Calculated properties

La3Ag2Al [P4/mmm] by r²SCAN => 5d orbital population per La atom (occupied states) 2.3, band center ε_5d − E_F of occupied La states -1.79 eV, 4f orbital population per La atom (occupied states) 0.1, band center ε_4f − E_F of occupied La states -1.36 eV, 4d orbital population per Ag atom (occupied states) 9.7, band center ε_4d − E_F of occupied Ag states -5.10 eV
C16H9ClF3N3O2 [Pc] by r2SCAN+rVV10 => 2p orbital population per N atom (occupied states) 3.4, occupied N 2p band centre relative to the VBM -4.63 eV, 3p orbital population per Cl atom (occupied states) 5.1, occupied Cl 3p band centre relative to the VBM -2.82 eV, 2p orbital population per F atom (occupied states) 5.2, occupied F 2p band centre relative to the VBM -5.88 eV
Mo5GeB2 [I4/mcm] by r²SCAN => 4d orbital population per Mo atom (occupied states) 5.2, band center ε_4d − E_F of occupied Mo states -3.30 eV, 4s orbital population per Ge atom (occupied states) 1.2, band center ε_4s − E_F of occupied Ge states -10.39 eV, 4p orbital population per Ge atom (occupied states) 2.8, band center ε_4p − E_F of occupied Ge states -4.46 eV
CaIn2F8 [C2/m] by r²SCAN => 5s orbital population per In atom (occupied states) 0.4, occupied In 5s band centre relative to the VBM -3.96 eV, 5p orbital population per In atom (occupied states) 0.5, occupied In 5p band centre relative to the VBM -2.38 eV, 2p orbital population per F atom (occupied states) 5.7, occupied F 2p band centre relative to the VBM -1.23 eV
Ag2ZnSiTe4 [I-42m] by r2SCAN+rVV10 => 4d orbital population per Ag atom (occupied states) 9.9, occupied Ag 4d band centre relative to the VBM -4.16 eV, 3d orbital population per Zn atom (occupied states) 10, occupied Zn 3d band centre relative to the VBM -7.44 eV, 3p orbital population per Si atom (occupied states) 2.4, 5s orbital population per Te atom (occupied states) 1.8
tripotassium hexafluoronickelate [I4/m] by r2SCAN+U => 3p orbital population per K atom (occupied states) 6.0, occupied K 3p band centre relative to the VBM -10.83 eV, 3d orbital population per Ni atom (occupied states) 7.9, occupied Ni 3d band centre relative to the VBM -3.16 eV, 2p orbital population per F atom (occupied states) 5.7, occupied F 2p band centre relative to the VBM -2.41 eV
Rb4GaBr7 [C2] by r2SCAN+rVV10 => 4p orbital population per Rb atom (occupied states) 6.0, occupied Rb 4p band centre relative to the VBM -9.49 eV, 4s orbital population per Ga atom (occupied states) 1.0, occupied Ga 4s band centre relative to the VBM -7.35 eV, 4p orbital population per Ga atom (occupied states) 1.6, 4p orbital population per Br atom (occupied states) 5.6
ScCsH2As2O8 [P21/c] by r²SCAN => 4s orbital population per As atom (occupied states) 0.5, occupied As 4s band centre relative to the VBM -8.38 eV, 4p orbital population per As atom (occupied states) 1.2, occupied As 4p band centre relative to the VBM -4.49 eV, 2p orbital population per O atom (occupied states) 5.0, occupied O 2p band centre relative to the VBM -2.21 eV